Calculated properties

[r²SCAN+rVV10] La4Pd2ThTe8 (Pm): calculated density = 7.04 g/cc, energy relative to competing phases = 58 meV atom⁻¹, cohesive energy = 5.00 eV/atom
[DFT (PBEsol)] YPd6Sn (Fm-3m): calculated density = 10.88 g/cc, total DOS at the Fermi energy = 0.25 per eV per atom
[DFT (r2SCAN)] Sc2GeAs (R-3m): calculated density = 4.76 g/cc, energy relative to competing phases = 127 meV atom⁻¹, cohesive energy = 4.82 eV/atom, total DOS at the Fermi energy = 0.43 per eV per atom
[r²SCAN+rVV10] Ti3Au2ZnAl6 (P4/mmm): calculated density = 6.86 g/cc, energy relative to competing phases = 3 meV atom⁻¹, cohesive energy = 4.37 eV/atom, total DOS at the Fermi energy = 0.42 per eV per atom
[DFT (r2SCAN)] Y7Ga16Bi (P6/mmm): calculated density = 6.39 g/cc, energy relative to competing phases = 50 meV atom⁻¹, cohesive energy = 3.82 eV/atom, total DOS at the Fermi energy = 0.39 per eV per atom
[DFT (r2SCAN)] Ca2Nb3Ge4 (P4_12_12): calculated density = 6.23 g/cc, cohesive energy = 4.90 eV/atom, total DOS at the Fermi energy = 0.428 per eV per atom
[DFT (r2SCAN)] Zr3Tl2C2 (R-3m): calculated density = 9.17 g/cc, energy relative to competing phases = 86 meV atom⁻¹, cohesive energy = 5.87 eV/atom, total DOS at the Fermi energy = 0.59 per eV per atom
[DFT (r2SCAN)] ThHf2N4 (Pnma): calculated density = 11.59 g/cc, energy relative to competing phases = 31 meV atom⁻¹, cohesive energy = 7.30 eV/atom
[r²SCAN+rVV10] Cs2NaTaTe4 (Fddd): calculated density = 4.67 g/cc, energy relative to competing phases = 28 meV atom⁻¹, cohesive energy = 3.57 eV/atom
[DFT (r2SCAN)] Sr5La2Pd17 (Cmm2): calculated density = 8.84 g/cc, energy relative to competing phases = 21 meV atom⁻¹, cohesive energy = 4.28 eV/atom, total DOS at the Fermi energy = 0.40 per eV per atom
[DFT (r2SCAN)] TlTaF8 (P-1): calculated density = 4.95 g/cc, energy relative to competing phases = 22 meV atom⁻¹, cohesive energy = 4.57 eV/atom
[DFT (PBEsol)] TiTa6CrP8 (Cmm2): calculated density = 9.96 g/cc, energy relative to competing phases = 48 meV atom⁻¹, total DOS at the Fermi energy = 0.08 per eV per atom
[DFT (r2SCAN)] NaCu2O4 (P2/c): calculated density = 4.27 g/cc, energy relative to competing phases = 137 meV atom⁻¹, cohesive energy = 3.64 eV/atom
[r²SCAN+rVV10] Pb2Se3 (R-3m): calculated density = 7.91 g/cc, energy relative to competing phases = 184 meV atom⁻¹, cohesive energy = 3.21 eV/atom, total DOS at the Fermi energy = 0.50 per eV per atom
[DFT (r2SCAN)] YScSb (P4/nmm): calculated density = 5.51 g/cc, energy relative to competing phases = -49 meV atom⁻¹, cohesive energy = 4.58 eV/atom, total DOS at the Fermi energy = 0.63 per eV per atom
[r²SCAN+rVV10] Mg2Sc7InTiTe14Se2 (R3m): calculated density = 5.01 g/cc, energy relative to competing phases = 50 meV atom⁻¹, cohesive energy = 4.22 eV/atom